Simulation summary

When a freestanding (001)-oriented Hf0.5Zr0.5O2 thin film 6 cation layers thick, cut from the ferroelectric orthorhombic Pca2_1 phase (polar axis c, Hf and Zr in alternate planes, 1×2 cell, with 2 × (OH⁻ added on the positive face and H⁺ added on the negative face), doped with 2 Ga for Hf and 1 O vacancy per 53 Å² cell, dopants in the middle layers) is calculated with PBEsol on r²SCAN+rVV10 geometries (remark: not checked against measurements; the doped film is only metastable; includes a lasting rearrangement of the host; includes a rearrangement of a face), the ΔE_sol per Ga, β-Ga2O3 → m-HfO2 is 0.601 eV per Ga.